First-principles data

crystal & functional & remark & result \\
\hline
Os (10$\bar{1}$1)/6H SiC (10$\bar{1}$0) stack & r²SCAN+rVV10 & this method failed a lab check: work of separation & work of separation per unit area 4.22 J/m^2 \\
Pt (111)/Ta$_{2}$Ni (101) stack, coincidence cell 3 & r²SCAN+rVV10 & - & work of separation per unit area 6.03 J/m^2; shortest interatomic distance across the interface 2.48 Å; contact potential difference V$_{CPD}$ 1.34 eV \\